Relaxed structures from a DFT study of an O vacancy near the interface of amorphous ZrO2 on amorphous Al2O3

They can include metastable forms and reference structures, such as a clean host or a free molecule. Learned potentials proposed many of the starting structures, and made any amorphous part.

A periodic cell (Al52O157Zr40, charge +2), relaxed in r2SCAN:
249
Lattice="11 0 0 0 11 0 0 0 23.5601" pbc="T T T"
O 6.581 2.676 0.045
O 0.728 4.51 0.107
Zr 0.063 6.565 0.133
Al 3.284 7.142 0.098
Al 7.872 5.661 0.171
Zr 1.126 9.487 0.344
Zr 4.613 2.233 0.452
O 9.621 3.098 0.495
O 3.753 5.402 0.528
O 2.314 0.171 0.572
O 7.144 7.196 0.634
Zr 8.168 1.759 0.839
O 10.091 8.315 0.965
Zr 8.031 8.931 1.003
Zr 4.477 9.981 1.058
O 1.678 7.553 1.261
O 4.388 7.768 1.428
O 8.641 10.922 1.438
O 0.836 1.951 1.651
O 7.503 4.897 1.724
O 6.329 9.825 1.73
Zr 5.401 5.757 1.877
O 4.365 1.033 2.016
O 5 3.65 2.056
Zr 10.993 3.823 2.146
O 10.239 5.889 2.074
O 0.729 9.831 2.332
O 6.989 1.592 2.615
O 3.3 9.842 2.72
Zr 2.056 0.592 2.762
O 1.649 4.31 3.002
Zr 10.579 8.117 2.965
O 8.507 8.911 3.082
Zr 2.988 7.899 3.245
O 3.95 6.102 3.352
O 6.644 6.666 3.414
Zr 7.439 10.753 3.445
Zr 8.309 5.327 3.514
Zr 5.207 2.322 3.616
O 9.547 3.612 3.64
O 1.2 7.085 3.894
O 3.275 1.599 4.103
O 9.072 0.717 4.202
O 6.969 3.903 4.289
O 9.433 6.965 4.392
O 6.044 9.549 4.427
O 0.974 0.721 4.471
Zr 2.752 4.858 4.531
O 4.45 3.821 4.78
Zr 7.457 7.943 4.888
O 10.916 9.025 4.859
Zr 8.352 2.478 5.06
O 6.498 1.435 5.188
O 3.403 8.336 5.175
Zr 10.378 10.828 5.528
O 1.757 3.351 5.601
O 7.572 5.979 5.733
O 8.442 9.64 5.689
Zr 0.172 7.156 5.774
Zr 2.331 1.382 5.975
Zr 5.868 4.71 6.057
O 1.754 5.857 6.058
Zr 4.781 9.445 6.119
O 4.175 0.413 6.25
O 10.034 1.923 6.298
O 4.276 5.933 6.43
O 10.269 5.443 6.492
O 6.446 8.278 6.635
O 7.832 3.509 6.767
O 1.279 10.852 6.791
Zr 0.792 4.165 7.18
O 4.956 3.268 7.295
O 1.055 8.036 7.38
Zr 5.732 1.377 7.502
Zr 8.47 5.36 7.586
Zr 2.975 6.888 7.592
O 9.89 10.421 7.58
O 7.748 0.776 7.704
Zr 7.821 9.549 7.68
O 1.578 2.349 7.91
O 5.807 10.293 7.938
O 6.443 5.32 8.032
O 8.874 7.558 7.959
O 3.718 8.741 7.951
Zr 9.496 1.584 8.245
O 10.08 3.754 8.403
Zr 0.677 9.822 8.412
O 1.631 5.486 8.488
O 3.918 0.976 8.775
Zr 5.186 4.239 9.191
O 6.132 2.374 9.371
O 4.088 6.1 9.487
Zr 4.271 10.069 9.501
O 10.852 0.706 9.572
O 8.574 5.549 9.664
O 8.403 9.51 9.735
Zr 2.286 1.804 9.752
O 3.272 3.649 9.762
O 2.116 10.44 9.786
Zr 9.329 7.56 9.984
O 0.026 8.681 10.027
O 8.904 2.281 10.113
O 5.773 8.447 10.212
Zr 9.78 4.107 10.393
Zr 2.195 5.345 10.44
O 0.892 3.692 10.53
O 2.284 7.442 10.473
O 5.765 10.969 10.613
O 10.657 6.077 11.001
O 5.606 4.07 11.219
Zr 4.396 7.366 11.205
Zr 5.784 1.871 11.285
Zr 7.08 9.604 11.324
O 3.748 1.558 11.419
O 3.663 9.264 11.433
Zr 9.999 0.973 11.48
Zr 1.538 9.12 11.475
O 1.201 1.45 11.733
O 8.223 7.727 11.696
O 7.784 0.849 12.009
O 10.123 2.971 12.244
O 3.247 5.821 12.219
O 10.809 10.187 12.232
Al 0.9 3.195 12.264
O 5.785 6.615 12.627
Al 10.882 6.319 12.728
Al 2.714 1.213 12.849
Al 5.837 4.571 12.915
O 0.867 4.874 13.032
O 1.083 7.596 12.995
O 7.57 4.897 13.08
Al 7.644 6.722 13.05
O 6.644 9.436 13.207
O 6.054 2.664 13.289
O 2.087 10.388 13.334
O 2.209 2.896 13.457
Al 2.505 6.696 13.579
Al 7.947 1.448 13.686
O 9.445 6.234 13.686
O 9.669 0.768 13.796
O 4.129 0.721 13.898
O 3.726 7.969 13.944
Al 0.241 10.643 13.971
Al 8.856 4.564 14.281
O 4.966 5.094 14.44
Al 3.604 9.97 14.398
Al 5.202 6.961 14.527
Al 5.366 1.728 14.623
O 8.584 2.842 14.554
Al 1.49 4.1 14.648
O 7.009 7.186 14.735
O 6.824 0.673 14.839
O 0.787 1.136 14.935
Al 6.717 9.861 14.878
Al 10.192 2.078 15.043
O 2.139 5.78 15.073
O 10.675 4.004 15.203
O 10.774 9.621 15.335
O 5.076 9.638 15.474
O 8.142 9.238 15.769
O 8.493 5.235 15.942
O 2.935 10.697 15.931
O 4.903 2.76 15.995
O 1.966 3.077 16.032
Al 8.246 7.381 16.035
Al 2.114 1.256 16.133
Al 4.696 4.693 16.145
O 4.585 6.811 16.303
O 10.034 7.131 16.39
O 9.689 1.198 16.501
Al 9.305 10.384 16.527
Al 10.263 5.277 16.584
Al 0.141 8.496 16.647
Al 2.303 6.19 16.81
Al 4.301 10.197 17.116
O 6.034 4.864 17.237
O 1.749 7.868 17.268
Al 7.763 4.524 17.408
O 3.324 4.82 17.362
O 0.803 5.43 17.449
O 7.285 2.733 17.469
Al 5.529 2.231 17.596
O 7.415 7.132 17.612
Al 2.278 3.386 17.744
Al 5.585 7.333 17.721
O 5.356 0.511 17.8
O 2.664 1.615 17.819
Al 8.543 1.58 17.759
O 10.408 9.713 17.769
O 8.01 10.927 17.778
O 5.434 9.068 18.01
O 9.601 4.41 18.076
O 2.94 10.068 18.36
Al 6.654 10.26 18.723
O 4.804 3.196 18.901
Al 2.157 8.631 18.875
Al 5.69 4.811 19.026
O 1.13 3.539 19.09
Al 0.126 5.049 19.201
O 7.535 4.964 19.204
O 5.207 6.482 19.212
O 9.1 2.062 19.33
Al 2.755 0.534 19.385
Al 7.972 7.098 19.377
Al 10.731 10.395 19.389
O 0.907 0.665 19.631
O 9.699 6.85 19.614
O 7.574 8.915 19.595
Al 8.805 3.804 19.819
O 0.681 8.967 19.785
O 1.156 6.253 20.071
O 3.068 7.932 20.181
O 6.671 0.411 20.258
O 2.798 2.03 20.409
Al 1.049 2.301 20.373
O 9.485 10.797 20.545
Al 4.046 3.235 20.602
Al 10.997 7.54 20.555
Al 8.226 1.245 20.72
O 10.254 4.281 20.714
O 3.766 10.651 20.718
O 5.471 4.525 20.794
Al 2.722 6.323 20.985
O 7.858 3.042 21.134
O 7.223 7.004 21.091
O 2.994 4.544 21.295
Al 7.217 8.771 21.307
Al 3.959 8.914 21.394
Al 5.269 0.318 21.456
Al 5.77 6.13 21.521
O 5.089 2.249 21.674
O 5.649 9.385 21.731
Al 6.431 3.483 22.007
O 4.326 7.002 22.001
O 0.447 2.416 22.055
O 0.067 8.053 22.248
Al 9.527 10.607 22.292
O 8.429 0.965 22.495
Al 10.347 3.856 22.533
O 8.383 9.274 22.535
O 1.959 6.356 22.626
O 6.466 5.102 22.85
O 9.433 5.5 22.937
O 3.097 8.947 23.046
O 0.061 10.969 23.033
Al 2.495 4.549 23.089
O 5.053 0.348 23.233
O 2.749 2.778 23.414
Al 1.258 1.549 23.481

A periodic cell (Al52O157Zr40, charge +2), relaxed in r2SCAN:
249
Lattice="11 0 0 0 11 0 0 0 23.5601" pbc="T T T"
O 6.54 2.685 0.057
O 0.701 4.523 0.113
Al 7.825 5.706 0.143
Zr 0.042 6.585 0.128
Al 3.27 7.149 0.095
Zr 4.577 2.201 0.428
Zr 1.119 9.5 0.357
O 9.591 3.111 0.504
O 3.725 5.409 0.529
O 2.295 0.191 0.581
O 7.141 7.248 0.621
Zr 8.148 1.761 0.826
O 10.097 8.341 0.962
Zr 8.042 8.968 0.986
Zr 4.484 9.971 1.082
O 1.661 7.564 1.273
O 4.372 7.765 1.438
O 8.643 10.944 1.453
O 0.815 1.964 1.657
O 7.459 4.931 1.698
O 6.335 9.84 1.741
Zr 5.357 5.753 1.877
O 4.368 1.017 2.012
O 4.964 3.64 2.035
Zr 10.987 3.84 2.148
O 10.219 5.916 2.087
O 0.715 9.848 2.347
O 6.993 1.596 2.622
O 3.281 9.84 2.728
Zr 2.046 0.598 2.761
O 1.626 4.332 3.028
Zr 10.566 8.121 2.973
O 8.504 8.916 3.076
Zr 2.974 7.899 3.265
O 3.926 6.1 3.365
O 6.619 6.681 3.411
Zr 8.286 5.344 3.482
Zr 7.451 10.757 3.474
Zr 5.209 2.329 3.588
O 9.528 3.64 3.632
O 1.184 7.095 3.933
O 3.284 1.594 4.096
O 9.1 0.752 4.183
O 6.942 3.902 4.249
O 9.405 6.979 4.396
O 6.026 9.54 4.427
O 0.983 0.75 4.481
Zr 2.721 4.873 4.574
O 4.425 3.817 4.762
Zr 7.438 7.943 4.873
O 10.89 9.034 4.883
Zr 8.35 2.491 5.036
O 6.519 1.419 5.181
O 3.41 8.332 5.197
Zr 10.393 10.864 5.519
O 1.722 3.361 5.609
O 8.406 9.723 5.639
O 7.53 5.973 5.719
Zr 0.129 7.164 5.803
Zr 2.369 1.412 5.966
Zr 5.851 4.686 6.025
O 1.699 5.848 6.111
Zr 4.787 9.441 6.139
O 4.213 0.412 6.253
O 10.024 1.964 6.306
O 4.222 5.887 6.432
O 10.213 5.435 6.452
O 6.47 8.294 6.64
O 7.723 3.497 6.73
O 1.353 10.861 6.781
Zr 0.698 4.144 7.192
O 4.871 3.22 7.26
O 1.07 8.025 7.404
Zr 5.777 1.387 7.487
Zr 8.44 5.319 7.563
Zr 2.958 6.868 7.613
Zr 7.877 9.577 7.631
O 9.944 10.426 7.55
O 7.797 0.813 7.745
O 1.561 2.369 7.899
O 8.939 7.619 7.873
O 6.391 5.273 8.022
O 3.755 8.713 7.998
O 5.857 10.311 7.962
Zr 9.54 1.633 8.282
O 9.942 3.761 8.374
Zr 0.755 9.832 8.388
O 1.538 5.462 8.554
O 3.963 0.96 8.776
Zr 5.057 4.228 9.106
O 6.123 2.428 9.372
O 4.055 6.099 9.409
O 0.018 0.708 9.483
Zr 4.374 10.07 9.543
O 8.534 5.65 9.59
Zr 2.295 1.726 9.693
O 8.491 9.584 9.695
O 3.096 3.654 9.835
O 2.214 10.365 9.793
Zr 9.398 7.573 9.911
O 0.108 8.717 10.049
O 5.851 8.478 10.222
O 9.044 2.199 10.261
Zr 1.98 5.27 10.494
Zr 9.522 4.201 10.584
O 2.331 7.298 10.631
O 5.857 0.034 10.744
O 0.589 3.627 10.7
O 10.658 6.106 10.97
O 5.473 4.151 11.133
Zr 4.503 7.271 11.096
Zr 5.731 2.02 11.31
Zr 7.252 9.679 11.279
Zr 10.215 0.811 11.41
O 3.806 1.585 11.372
O 3.74 9.151 11.407
Zr 1.609 9.028 11.5
O 1.371 1.366 11.599
O 8.299 7.774 11.564
O 8.154 0.521 12.162
O 3.428 5.625 12.319
Al 0.863 3.023 12.354
O 8.833 4.257 12.405
O 10.848 10.141 12.358
O 5.969 6.423 12.474
Al 10.696 6.284 12.748
Al 2.785 1.164 12.803
Al 5.124 4.784 12.818
O 1.055 7.448 12.922
O 10.479 2.098 13.007
O 0.759 4.801 13.02
Al 7.514 7.214 13.112
O 6.965 9.044 13.219
O 5.692 2.948 13.273
O 2.182 10.333 13.271
O 2.252 2.851 13.454
Al 2.487 6.62 13.571
O 9.152 6.375 13.693
O 4.214 0.639 13.798
Al 8.193 1.054 13.84
O 3.662 7.924 13.966
Al 0.37 10.405 14.09
Al 8.937 4.373 14.196
Al 3.621 9.928 14.37
Al 5.383 1.73 14.525
O 9.501 0.133 14.632
O 8.548 2.62 14.56
Al 1.44 4.088 14.633
O 4.814 5.289 14.591
O 6.726 0.513 14.669
O 6.801 7.185 14.899
Al 6.765 9.667 14.857
O 0.838 0.922 14.973
Al 10.283 1.951 15.013
Al 4.99 7.157 14.959
O 10.609 4.014 15.147
O 2.095 5.742 15.072
O 0.353 9.073 15.137
O 5.104 9.386 15.402
O 8.169 9.15 15.845
O 8.421 5.129 15.858
O 3.101 10.736 15.909
O 4.923 2.664 15.979
O 1.848 3.005 15.983
Al 4.647 4.465 16.148
Al 8.204 7.291 16.067
Al 2.119 1.202 16.163
Al 9.241 10.552 16.412
O 9.964 7.019 16.49
Al 10.236 5.2 16.577
O 4.268 6.989 16.608
O 9.914 1.436 16.696
Al 0.126 8.37 16.651
Al 2.384 6.179 16.821
Al 4.318 10.135 17.137
O 5.936 4.915 17.233
O 3.297 4.693 17.328
Al 7.696 4.562 17.393
O 0.838 5.269 17.413
O 1.675 7.751 17.38
O 7.261 2.766 17.46
Al 5.547 2.167 17.61
O 10.418 9.792 17.558
O 8.022 0.06 17.698
Al 2.046 3.426 17.694
O 7.353 7.049 17.659
O 5.382 0.454 17.761
O 2.603 1.646 17.828
Al 8.618 1.721 17.774
Al 5.517 7.311 17.878
O 9.537 4.439 18.081
O 5.474 9.06 18.053
O 2.919 10.051 18.331
Al 6.708 10.299 18.686
O 4.836 3.12 18.917
Al 2.11 8.624 18.869
Al 5.646 4.747 19.04
O 1.016 3.509 19.136
O 7.464 4.928 19.21
Al 0.061 5.056 19.226
Al 10.669 10.412 19.255
Al 2.715 0.534 19.365
O 9.075 2.118 19.389
O 5.159 6.429 19.352
Al 7.999 7.121 19.372
O 0.876 0.634 19.613
O 9.705 6.816 19.6
O 7.64 8.949 19.556
O 0.579 8.966 19.686
Al 8.742 3.836 19.866
O 1.135 6.247 20.066
O 6.663 0.424 20.233
O 3.005 7.957 20.201
O 2.749 2.012 20.42
Al 0.999 2.257 20.383
Al 10.987 7.549 20.539
O 9.467 10.816 20.481
Al 4.002 3.209 20.603
Al 8.199 1.271 20.73
O 10.181 4.337 20.75
O 3.739 10.652 20.697
O 5.41 4.483 20.807
Al 2.693 6.324 20.986
O 7.211 7.032 21.044
O 7.816 3.054 21.183
O 2.955 4.54 21.294
Al 7.224 8.798 21.27
Al 5.248 0.31 21.433
Al 5.724 6.149 21.409
Al 3.934 8.922 21.395
O 5.049 2.226 21.687
O 5.641 9.387 21.668
Al 6.38 3.501 22.027
O 4.299 7.011 21.992
O 0.399 2.424 22.059
O 0.061 8.07 22.227
Al 9.546 10.607 22.225
O 8.436 0.954 22.487
Al 10.308 3.875 22.543
O 8.39 9.288 22.503
O 1.937 6.366 22.631
O 6.44 5.151 22.799
O 9.408 5.531 22.961
O 0.061 10.97 23.01
Al 2.467 4.555 23.085
O 3.091 8.957 23.058
O 5.039 0.313 23.22
O 2.716 2.783 23.413
Al 1.225 1.558 23.481

A periodic cell (Al52O157Zr40, charge +1, net moment 1 μB), relaxed in r2SCAN:
249
Lattice="11 0 0 0 11 0 0 0 23.5601" pbc="T T T"
O 6.586 2.663 0.043
O 0.727 4.501 0.116
Zr 0.062 6.56 0.145
Al 3.273 7.138 0.098
Al 7.87 5.658 0.192
Zr 1.121 9.47 0.4
Zr 4.614 2.231 0.451
O 9.62 3.084 0.494
O 3.74 5.394 0.52
O 2.306 0.157 0.595
O 7.166 7.203 0.634
Zr 8.169 1.746 0.861
O 10.135 8.297 1.026
Zr 8.071 8.927 1.043
Zr 4.499 9.964 1.064
O 1.706 7.529 1.239
O 4.401 7.762 1.41
O 8.674 10.911 1.417
O 0.841 1.942 1.658
O 7.489 4.897 1.74
O 6.349 9.831 1.741
Zr 5.373 5.756 1.885
O 4.365 1.042 2.015
O 4.999 3.649 2.033
O 10.244 5.877 2.102
Zr 10.99 3.808 2.157
O 0.779 9.768 2.406
O 6.988 1.579 2.611
O 3.337 9.85 2.722
Zr 2.077 0.584 2.769
O 1.618 4.299 3.051
Zr 10.611 8.011 3.058
O 8.49 8.889 3.105
O 3.92 6.115 3.344
Zr 2.96 7.911 3.255
O 6.604 6.642 3.425
Zr 8.277 5.282 3.547
Zr 7.416 10.737 3.496
Zr 5.194 2.344 3.614
O 9.499 3.564 3.596
O 1.236 7.04 3.892
O 3.278 1.588 4.107
O 9.1 0.705 4.153
O 6.923 3.858 4.295
O 9.373 6.927 4.422
O 5.997 9.5 4.425
O 0.971 0.709 4.466
Zr 2.672 4.965 4.579
O 4.396 3.866 4.729
Zr 7.418 7.917 4.869
Zr 8.341 2.43 5.034
O 10.868 8.919 4.976
O 6.511 1.341 5.125
O 3.378 8.347 5.186
Zr 10.382 10.799 5.503
O 1.809 3.371 5.627
O 8.389 9.693 5.599
O 7.527 5.922 5.716
Zr 2.319 1.378 5.974
Zr 5.787 4.722 6.04
O 1.609 5.902 6.136
Zr 10.9 7.116 6.07
Zr 4.744 9.442 6.126
O 4.14 0.415 6.247
O 10 1.874 6.285
O 10.204 5.123 6.274
O 4.167 5.921 6.41
O 6.465 8.272 6.644
O 7.759 3.399 6.763
O 1.247 10.848 6.783
Zr 0.784 4.129 7.189
O 4.886 3.278 7.277
Zr 5.677 1.411 7.537
Zr 8.482 5.21 7.521
O 1.084 8.077 7.454
Zr 2.897 6.912 7.628
Zr 7.741 9.684 7.576
O 9.845 10.415 7.56
O 7.7 0.791 7.736
O 9.389 7.235 7.664
O 1.564 2.311 7.908
O 5.761 10.32 7.894
O 6.431 5.299 7.999
O 3.74 8.733 7.976
Zr 9.492 1.568 8.25
O 10.064 3.716 8.401
Zr 0.65 9.865 8.437
O 1.565 5.48 8.531
O 3.918 0.98 8.784
Zr 5.156 4.266 9.188
O 6.104 2.411 9.361
O 8.245 9.115 9.434
O 4.058 6.101 9.482
Zr 4.294 10.07 9.537
O 10.854 0.705 9.553
O 8.556 5.508 9.605
Zr 2.265 1.795 9.767
O 3.25 3.646 9.788
O 2.116 10.441 9.789
Zr 9.366 7.455 9.883
O 10.979 8.697 10.035
O 8.877 2.263 10.105
O 5.752 8.491 10.24
Zr 9.754 4.068 10.41
O 0.862 3.655 10.526
Zr 2.163 5.335 10.473
O 2.262 7.438 10.47
O 5.852 10.995 10.551
O 10.666 6.037 10.988
O 5.615 4.105 11.203
Zr 4.41 7.385 11.186
Zr 5.793 1.894 11.291
Zr 7.231 9.686 11.286
O 3.764 1.514 11.414
O 3.64 9.272 11.447
Zr 9.919 0.889 11.49
Zr 1.521 9.115 11.48
O 8.287 7.707 11.635
O 1.209 1.424 11.723
O 7.677 0.972 12.064
O 3.259 5.828 12.226
O 10.071 3.002 12.266
Al 0.856 3.154 12.261
O 10.825 10.152 12.28
O 5.787 6.648 12.624
Al 10.883 6.308 12.713
Al 2.71 1.199 12.837
Al 5.815 4.601 12.91
O 0.878 4.863 13.011
Al 7.652 6.757 13.013
O 1.083 7.581 12.993
O 7.556 4.921 13.071
O 6.766 9.455 13.164
O 5.96 2.732 13.301
O 2.188 2.876 13.449
O 2.088 10.383 13.354
Al 2.514 6.7 13.579
Al 7.94 1.476 13.726
O 9.452 6.234 13.68
O 9.644 0.766 13.806
O 4.115 0.727 13.91
O 3.721 7.982 13.965
Al 0.248 10.64 13.985
Al 8.844 4.576 14.26
O 4.959 5.13 14.444
Al 3.602 9.967 14.398
Al 5.211 6.986 14.526
Al 5.336 1.758 14.622
O 8.568 2.862 14.591
Al 1.494 4.096 14.631
O 7.02 7.207 14.721
O 6.795 0.7 14.846
Al 6.734 9.877 14.841
O 0.775 1.135 14.949
Al 10.187 2.087 15.047
O 2.134 5.781 15.071
O 10.682 4.003 15.199
O 5.096 9.64 15.449
O 10.777 9.63 15.357
O 8.142 9.255 15.771
O 8.492 5.241 15.936
O 2.944 10.695 15.938
O 4.891 2.782 16.006
O 1.978 3.081 16.025
Al 8.246 7.394 16.028
Al 2.12 1.258 16.126
Al 4.696 4.724 16.148
O 4.603 6.823 16.307
O 10.032 7.134 16.388
O 9.684 1.204 16.506
Al 9.309 10.389 16.535
Al 10.257 5.275 16.572
Al 0.137 8.497 16.659
Al 2.282 6.188 16.809
Al 4.315 10.201 17.108
O 6.037 4.869 17.241
O 1.743 7.867 17.274
Al 7.765 4.527 17.404
O 3.318 4.836 17.366
O 0.79 5.43 17.447
O 7.284 2.737 17.48
Al 5.526 2.24 17.596
O 7.424 7.141 17.611
Al 2.285 3.386 17.74
Al 5.596 7.342 17.722
O 5.355 0.52 17.802
O 2.663 1.614 17.816
Al 8.541 1.583 17.766
O 10.402 9.71 17.785
O 8.014 10.93 17.791
O 5.445 9.076 18.004
O 9.597 4.405 18.07
O 2.948 10.063 18.359
Al 6.661 10.26 18.733
O 4.801 3.207 18.901
Al 2.16 8.63 18.88
Al 5.695 4.818 19.031
O 1.131 3.536 19.084
Al 0.124 5.048 19.198
O 7.54 4.97 19.204
O 5.218 6.491 19.211
O 9.107 2.06 19.336
Al 2.761 0.531 19.381
Al 7.971 7.096 19.383
Al 10.732 10.39 19.405
O 0.912 0.661 19.632
O 9.701 6.846 19.613
O 7.574 8.912 19.61
Al 8.807 3.803 19.82
O 0.684 8.962 19.796
O 1.16 6.252 20.061
O 3.073 7.929 20.181
O 6.675 0.411 20.261
O 2.802 2.028 20.402
Al 1.053 2.299 20.373
Al 4.051 3.234 20.602
Al 10.997 7.532 20.563
O 9.492 10.796 20.562
Al 8.231 1.243 20.729
O 10.256 4.281 20.715
O 3.771 10.649 20.716
O 5.476 4.528 20.799
Al 2.723 6.318 20.983
O 7.857 3.042 21.131
O 7.227 6.997 21.099
O 2.994 4.538 21.288
Al 7.226 8.763 21.328
Al 3.957 8.912 21.403
Al 5.273 0.314 21.459
Al 5.775 6.127 21.54
O 5.093 2.246 21.668
O 5.651 9.38 21.732
Al 6.436 3.478 22.014
O 4.324 6.995 22.001
O 0.446 2.407 22.054
O 0.04 8.031 22.257
Al 9.524 10.608 22.315
O 8.427 0.967 22.499
Al 10.345 3.848 22.543
O 1.95 6.344 22.614
O 8.395 9.265 22.552
O 6.468 5.096 22.86
O 9.43 5.486 22.954
O 3.089 8.944 23.044
Al 2.487 4.54 23.084
O 0.066 10.953 23.051
O 5.047 0.342 23.232
O 2.746 2.765 23.405
Al 1.253 1.532 23.489

A periodic cell (Al52O157Zr40), relaxed in r2SCAN:
249
Lattice="11 0 0 0 11 0 0 0 23.5601" pbc="T T T"
Al 3.344 7.104 0.002
O 0.758 4.478 0.101
Zr 0.088 6.525 0.108
Zr 1.176 9.438 0.346
Zr 4.661 2.267 0.403
O 2.375 0.131 0.539
O 9.662 3.077 0.48
O 3.773 5.378 0.498
O 7.177 7.227 0.534
Zr 8.164 1.815 0.782
Zr 4.548 9.963 0.949
O 10.164 8.233 1.074
Zr 8.131 8.874 1.081
O 1.737 7.533 1.184
O 4.452 7.741 1.335
O 7.518 4.932 1.525
O 8.64 10.955 1.453
O 0.897 1.883 1.639
O 6.364 9.776 1.729
Zr 5.407 5.754 1.83
O 4.398 1.1 1.986
O 5.07 3.678 1.969
Zr 0.064 3.75 2.144
O 10.321 5.797 2.082
O 0.875 9.752 2.378
O 7.059 1.688 2.616
O 3.447 9.878 2.631
Zr 2.145 0.559 2.734
Zr 10.815 7.887 3.047
O 1.66 4.226 3.094
Zr 3.118 7.913 3.137
O 8.55 8.965 3.179
Zr 8.354 5.285 3.313
O 4.052 6.124 3.343
Zr 7.469 10.815 3.334
O 6.74 6.648 3.355
O 9.527 3.506 3.55
Zr 5.181 2.421 3.594
O 1.486 6.906 3.706
O 3.287 1.614 4.107
O 7.018 3.984 4.257
O 9.448 6.857 4.322
O 0.987 0.749 4.472
O 8.957 0.534 4.601
O 4.401 3.968 4.636
Zr 2.599 5.12 4.608
O 6.27 9.691 4.551
Zr 7.469 7.93 4.869
O 0.138 8.837 4.873
O 3.564 8.434 5.034
Zr 8.355 2.522 5.12
O 6.407 1.58 5.178
Zr 10.604 10.633 5.507
O 1.848 3.484 5.7
O 7.425 6.088 5.871
Zr 2.356 1.479 5.979
Zr 5.761 4.808 5.952
O 8.932 8.896 6.04
O 1.327 6.023 6.111
O 4.15 0.456 6.249
Zr 10.49 7.216 6.248
Zr 4.758 9.483 6.191
O 10.068 2.356 6.371
O 9.925 5.215 6.372
O 3.956 5.915 6.411
O 6.477 8.431 6.679
O 7.53 3.489 6.761
O 1.353 10.875 6.79
O 4.732 3.272 7.11
Zr 0.542 4.16 7.115
Zr 5.765 1.495 7.335
O 7.843 0.891 7.501
O 0.873 8.148 7.506
O 9.966 10.604 7.545
Zr 2.675 6.935 7.644
Zr 7.833 9.779 7.598
Zr 8.273 5.209 7.74
O 3.638 8.814 7.925
O 5.812 10.477 7.948
O 1.355 2.389 7.96
O 6.235 5.348 8.001
O 9.272 7.085 8.019
Zr 9.596 1.698 8.266
O 1.419 5.453 8.512
Zr 0.749 9.936 8.52
O 9.852 3.906 8.591
O 3.804 1.058 8.804
Zr 4.882 4.193 8.947
O 6.057 2.425 9.164
O 3.957 6.101 9.366
O 8.344 9.406 9.47
Zr 4.267 10.138 9.521
O 10.991 0.765 9.571
Zr 2.164 1.817 9.78
O 3.087 3.703 9.82
O 2.164 10.466 9.896
O 8.15 5.477 9.96
Zr 9.475 7.515 10.024
O 5.725 8.579 10.082
O 10.974 8.824 10.108
O 8.908 2.17 10.157
O 2.171 7.48 10.23
Zr 2.005 5.421 10.477
O 5.76 0.077 10.68
O 0.731 3.772 10.705
Zr 9.603 4.02 10.753
O 5.696 4.179 10.894
Zr 4.442 7.296 11.01
Zr 5.617 2.035 11.149
O 10.551 6.121 11.152
Zr 7.173 9.692 11.18
O 3.7 1.714 11.449
Al 6.98 5.246 11.357
O 3.666 9.124 11.441
Zr 10.168 0.826 11.517
O 8.343 7.947 11.561
Zr 1.558 8.976 11.632
O 1.267 1.476 11.793
O 8.204 0.331 11.965
O 3.216 5.968 12.129
O 6.204 6.637 12.086
O 10.138 2.723 12.326
O 10.947 10.111 12.341
Al 0.855 3.216 12.425
O 8.218 4.545 12.383
Al 2.742 1.259 12.912
O 6.488 2.115 12.969
Al 10.704 6.37 12.983
O 1.143 7.475 13.025
Al 7.522 7.444 13.134
O 6.855 9.165 13.143
O 0.623 4.839 13.24
O 2.125 10.464 13.395
Al 8.096 1.27 13.572
O 2.223 2.949 13.551
O 4.254 0.631 13.77
Al 2.788 6.565 13.777
O 9.108 6.774 13.776
O 9.824 0.724 13.875
O 3.571 8.173 14.119
Al 0.345 10.674 14.095
Al 7.893 4.33 14.237
Al 5.611 1.507 14.412
Al 3.601 10.01 14.42
O 8.582 2.733 14.532
O 4.457 5.817 14.566
O 6.995 0.421 14.748
Al 1.546 4.088 14.872
O 6.739 7.363 14.867
Al 6.836 9.646 14.863
O 0.884 1.195 15.06
Al 10.223 2.112 15.104
Al 5.538 4.565 15.2
O 2.019 5.818 15.236
Al 4.906 7.48 15.152
O 10.864 9.621 15.415
O 10.868 3.776 15.502
O 5.16 9.486 15.462
O 5.185 2.738 15.6
O 8.266 9.147 15.776
O 8.474 5.196 15.917
Al 8.312 7.231 15.902
O 3.109 10.831 15.937
Al 2.206 1.345 16.222
O 2.414 3.187 16.177
O 10.056 7.034 16.38
O 9.686 1.18 16.512
Al 9.338 10.377 16.541
Al 10.283 5.153 16.579
Al 0.091 8.42 16.691
O 4.308 7.27 16.814
Al 2.346 6.239 16.983
O 5.845 4.86 17.057
Al 4.374 10.293 17.16
O 1.665 7.893 17.331
Al 5.533 2.381 17.353
O 7.279 2.853 17.532
Al 7.633 4.711 17.473
O 0.785 5.449 17.497
O 5.355 0.691 17.59
O 7.413 7.089 17.57
Al 8.531 1.641 17.729
O 10.355 9.647 17.819
O 8.034 10.958 17.778
O 2.507 1.531 17.93
Al 5.664 7.558 17.912
Al 2.551 3.38 17.961
O 9.621 4.376 18.098
O 3.211 5.163 18.128
O 5.549 9.275 18.131
O 2.998 10.053 18.364
O 4.417 3.135 18.605
Al 4.932 4.956 18.627
Al 6.843 10.25 18.829
Al 2.167 8.637 18.855
O 1.181 3.508 19.131
Al 0.177 5.01 19.17
O 7.637 5.114 19.236
O 9.153 2.033 19.305
O 5.376 6.574 19.324
Al 2.707 0.481 19.423
Al 8.022 6.967 19.398
Al 10.711 10.345 19.405
O 9.744 6.887 19.634
O 7.628 8.841 19.648
O 0.874 0.601 19.718
Al 8.827 3.825 19.737
O 0.728 8.972 19.836
O 1.135 6.216 20.128
O 3.091 7.884 20.122
O 6.717 0.4 20.263
Al 1.009 2.266 20.369
O 5.366 4.424 20.439
O 2.76 1.955 20.479
Al 3.992 3.179 20.538
Al 0.03 7.535 20.571
O 9.467 10.754 20.562
Al 8.278 1.257 20.693
O 10.269 4.223 20.711
O 3.792 10.602 20.722
Al 2.718 6.271 20.935
O 7.85 3.024 21.029
Al 5.762 6.079 21.134
O 7.311 6.959 21.171
O 2.997 4.493 21.297
Al 4.006 8.848 21.337
Al 5.298 0.282 21.423
Al 7.278 8.703 21.375
O 5.083 2.214 21.572
O 5.688 9.353 21.734
Al 6.389 3.464 21.805
O 4.359 6.933 21.897
O 0.453 2.373 22.072
O 0.085 8.051 22.284
Al 9.548 10.61 22.308
O 8.48 0.992 22.478
Al 10.37 3.831 22.508
O 6.398 5.072 22.574
O 1.984 6.323 22.597
O 8.422 9.278 22.61
O 9.451 5.486 22.909
O 3.146 8.91 22.991
Al 2.511 4.521 23.062
O 0.081 10.931 23.073
O 5.158 0.377 23.208
O 2.775 2.753 23.41
Al 1.296 1.502 23.456
O 6.607 2.71 23.476
Al 7.784 5.702 23.459
